DFT results

- zinc-blende SiGe [F-43m], interstitial Ni, an ordered alloy, charge 0, atom: Ge with 4 Si at 2.39 to 2.46 Å and 1 Ni at 2.44 Å, 2.4 Å from the defect: PBEsol ΔSCF on r2SCAN geometries (remark: such values missed their lab check; one k-point can split like atoms by about 0.3 eV) change in germanium 2p binding energy from its perfect-crystal value -0.03 eV
- diamond-cubic Ge [Fd-3m], Al on Ge's site, at the measured lattice, charge -1, atom: Ge with 1 Al at 2.44 Å and 3 Ge at 2.44 Å, 2.4 Å from the defect: r2SCAN ΔSCF (remark: such values missed their lab check; one k-point can split like atoms by about 0.3 eV) change in germanium 2p binding energy from its perfect-crystal value -0.60 eV, initial-state Ge 2p binding-energy shift with respect to the pristine crystal -0.59 eV, core-hole screening component of the germanium 2p XPS chemical shift vs. the defect-free crystal -0.01 eV